Computed values

hybrid DFT (HSE06) predicts that BaFeP2Rh(100) surface in #119 (3.8 Å thick) (remark: doubtful) has a work function of 4.29 eV.
hybrid DFT (HSE06) gives the (11-20) surface of W4C3 in R-3m (7.5 Å film) a work function of 4.53 eV.